gas-phase reaction CH3CH2SH + Si(OH)(OSiH3)3 → H2O + Si(OSiH3)3(SCH2CH3), second reactant: a molecular model of a lone silanol; surface modeled: silica; ωB97M-V//ωB97X-D3(BJ); Eckart tunneling factor at the highest transition state (100 °C) 1.4; Eckart tunneling factor at the highest transition state (200 °C) 1.2; Eckart tunneling factor at the highest transition state (300 °C) 1.1; Eckart tunneling factor at the highest transition state (400 °C) 1.1
the gas-phase protolysis SiCl4 + H2O2 → SiCl3OOH + HCl; ωB97M-V//ωB97X-D3(BJ); Eckart tunneling factor at the highest transition state (100 °C) 1.2; Eckart tunneling factor at the highest transition state (200 °C) 1.1; Eckart tunneling factor at the highest transition state (300 °C) 1.1; Eckart tunneling factor at the highest transition state (400 °C) 1.1
Ti(CH$_{3}$)Cl$_{3}$ + SiH$_{2}$ → Ti(SiH$_{2}$Cl)(CH$_{3}$)Cl$_{2}$ (insertion, gas phase); ωB97M-V//ωB97X-D3(BJ); Eckart tunneling factor at the highest transition state (100 °C) 1; Eckart tunneling factor at the highest transition state (200 °C) 1; Eckart tunneling factor at the highest transition state (300 °C) 1; Eckart tunneling factor at the highest transition state (400 °C) 1
H + NiCl$_{2}$ → HCl + NiCl (abstraction, gas phase); ωB97M-V//ωB97X-D3(BJ); Eckart tunneling factor at the highest transition state (100 °C) 1; Eckart tunneling factor at the highest transition state (200 °C) 1; Eckart tunneling factor at the highest transition state (300 °C) 1; Eckart tunneling factor at the highest transition state (400 °C) 1
gas-phase reaction MoO2Br2 + C6H5OH → MoO(OC6H5)(OH)Br2, second reactant: a molecular model of a phenolic hydroxyl; surface modeled: an oxidised carbon mask, or a resist; ωB97M-V//ωB97X-D3(BJ); Eckart tunneling factor at the highest transition state (100 °C) 4.4; Eckart tunneling factor at the highest transition state (200 °C) 2.3; Eckart tunneling factor at the highest transition state (300 °C) 1.7; Eckart tunneling factor at the highest transition state (400 °C) 1.5
the gas-phase abstraction SiH2(CH3)2 + OH → SiH2(CH2)(CH3) + H2O; ωB97M-V//ωB97X-D3(BJ); Eckart tunneling factor at the highest transition state (100 °C) 1.4; Eckart tunneling factor at the highest transition state (200 °C) 1.2; Eckart tunneling factor at the highest transition state (300 °C) 1.2; Eckart tunneling factor at the highest transition state (400 °C) 1.1
gas-phase abstraction Ir(EtCp)(cod) + OH → Ir(cyclo[C(CHCH3)CHCHCHCH])(cod) + H2O, cod: 1,5-cyclooctadiene; ωB97M-V//ωB97X-D3(BJ); Eckart tunneling factor at the highest transition state (100 °C) 1; Eckart tunneling factor at the highest transition state (200 °C) 1; Eckart tunneling factor at the highest transition state (300 °C) 1; Eckart tunneling factor at the highest transition state (400 °C) 1
abstraction SiH(CH$_{3}$)$_{3}$(g) + OH(g) → Si(CH$_{3}$)$_{3}$(g) + H$_{2}$O(g); ωB97M-V//ωB97X-D3(BJ); Eckart tunneling factor at the highest transition state (100 °C) 1; Eckart tunneling factor at the highest transition state (200 °C) 1; Eckart tunneling factor at the highest transition state (300 °C) 1; Eckart tunneling factor at the highest transition state (400 °C) 1